When an unsupported (001) nanosheet comprising 6 cationic layers of m-HfO2 (P21/c) (with 2 × (O replaced by NH) on each face per 26 Å² cell) is calculated with r2SCAN+rVV10 (remark: not checked against measurements; sensitive to the arrangement of H; the k-mesh can miss a band edge), the electron affinity (from the bulk band edge, mean of both faces) is 1.27 eV.
When a freestanding ZrO2 membrane with (001) faces and 12 cation layers, derived from the polar oIII polymorph (Pca2_1) (polar axis c, with 2 H2O taken up on each face and 1 × (H⁺ taken off on the positive face and H⁺ added on the negative face) per 27 Å² cell) is calculated with r2SCAN+rVV10 (remark: not checked against measurements; sensitive to the arrangement of H; the k-mesh can miss a band edge), the electron affinity (from the bulk band edge, polarization's positive face) is 1.85 eV and the electron affinity (from the bulk band edge, polarization's negative face) is 0.91 eV.
We ran r2SCAN+rVV10 on a T-phase (P42/nmc) Hf0.5Zr0.5O2 (101) film with 5 layers of metal ions and vacuum on both sides (indexed on a 3.6 × 3.6 × 5.2 Å cell, Hf and Zr in alternate planes, with 2 × (O replaced by NH) on each face per 45 Å² cell) (remark: not checked against measurements; sensitive to the arrangement of H; the k-mesh can miss a band edge) and found that its electron affinity (from the bulk band edge, face with the higher vacuum level) is 1.89 eV and its electron affinity (from the bulk band edge, face with the lower vacuum level) is 1.85 eV.